Computed values

Task: estimate the PBEsol + SOC result for LaPt4In intermetallic [F-43m].
Answer: room-temperature resistivity 88.0 μΩ·cm

Q: What does DFT (r2SCAN) give for YCuSi (yttrium copper silicide) [P63/mmc]?
A: The room-temperature resistivity is 46.0 μΩ·cm.